First-principles data

According to LDA, Sb substituting for Te (next to 3 W) in WMoTe4 [P-6m2] (1 in 16) has a theoretical widest gap near the Fermi level of 0.399 eV and a theoretical gap between filled and empty levels of 0.000 eV.
According to r²SCAN+D4, MgCdZn4O6 [P3m1] has a theoretical widest gap near the Fermi level of 0.700 eV and a theoretical gap between filled and empty levels of 0.700 eV.
At the WC level, InGa2Al3P6 [P31m] shows a theoretical widest gap near the Fermi level of 1.497 eV and a theoretical gap between filled and empty levels of 1.497 eV.
As measured, undoped Sn3N4 (γ, spinel, Fd-3m) has a band gap of 1.55 eV. According to r²SCAN, N-site Ge (Ge_N) (site 1 of 2) in beta-Sn3N4 [P6_3/m] (1/16 substitution) has a theoretical widest gap near the Fermi level of 0.322 eV and a theoretical gap between filled and empty levels of 0.000 eV.